Computed values

transition-state theory on RPBE//r2SCAN+rVV10 predicts that the reaction AsH3(g) → AsH2* + H* (dissociative adsorption; AsH2 goes to the In atom and H to the P atom) at two bonded surface atoms (bare In and bare P) on InP (111)A (clean, 2x2 reconstruction) (periodic surface cell, 1.80 nm²) (remark: r2SCAN+rVV10 missed its lab check on barriers) has a lg(r/s⁻¹) per free surface site, gas → TS, 1 Torr, 400 °C of -4.4, a lg(r/s⁻¹) per free surface site, gas → TS, 1 Torr, 550 °C of -3.1 and a lg(r/s⁻¹) per free surface site, gas → TS, 1 Torr, 700 °C of -2.1.
transition-state theory on ωB97M-V//r2SCAN+rVV10 predicts that the etch step *Ga + *NH2 + HI(g) → *Ga-I + NH3(g) (HI turning NH2 into NH3) on GaN(0001), with NH2 on three in four of the top Ga atoms and NH3 on the rest (1.05 nm² cell) (remark: not checked against measurements; a higher saddle may lie on the way; the polar slab has an unscreened field; the saddle covers only a later part of the step; the saddle may be that of another motion) has a log10 of the pseudo-first-order rate constant in s⁻¹ per free site, from the gas at 1 Torr and 25 °C of -3.4, a log10 of the pseudo-first-order rate constant in s⁻¹ per free site, from the gas at 1 Torr and 250 °C of -1.5, a log10 of the pseudo-first-order rate constant in s⁻¹ per free site, from the gas at 1 Torr and 600 °C of -0.5, a log10 of the rate constant in reciprocal seconds for surmounting the barrier from the start of the path, at 25 °C of -6.8, a log10 of the rate constant in reciprocal seconds for surmounting the barrier from the start of the path, at 250 °C of 1.3 and a log10 of the rate constant in reciprocal seconds for surmounting the barrier from the start of the path, at 600 °C of 5.5.